DFT results

Au2MgZnAs2 (space group P-4m2) by GAM (remark: doubtful: it relaxed to a cell whose proportions differ from the given one's by over 8%; without LO-TO splitting) -> highest-frequency Γ mode without LO–TO splitting 189 1/cm
Mg5PdAl (space group P4/mmm, no. 123) by DFT (PBEsol) (remark: without LO-TO splitting) -> highest-frequency Γ mode without LO–TO splitting 281 1/cm
VMnSi2 (space group F-43m, no. 216) by MACE-MPA-0 (machine-learned potential) (remark: without LO-TO splitting) -> highest-frequency Γ mode without LO–TO splitting 338 1/cm
CaLaIn4 (space group Imm2, no. 44), -3% strain along the [100] axis, no transverse cell relaxation by PET-MAD-S 1.6 (machine-learned potential) (remark: without LO-TO splitting) -> highest-frequency Γ mode without LO–TO splitting 176 1/cm